Simulation summary

1. LuNbO₄ (lutetium orthoniobate) in C2/m, (110) face, 11.3-Å-thick slab: HSE06 E_surf 0.61 J/m²